Calculated properties

crystal	space group	system	theory	remark	Franck–Condon shift d$_{FC}$ in charge state 0, from the geometry of charge state -1 [eV]	S (q = 0, from the q = -1 geometry)
zinc-blende Si$_{0.5}$Ge$_{0.5}$	No. 216	$\mathrm{Cd_{Si}}$, chemically ordered alloy, total spin moment of 2 μ_B in the 0 charge state and 1 μ_B in the -1 charge state	DFT-HSE06	the spin is unsure; from an extrapolated curve; such values missed their lab check	0.08	5.4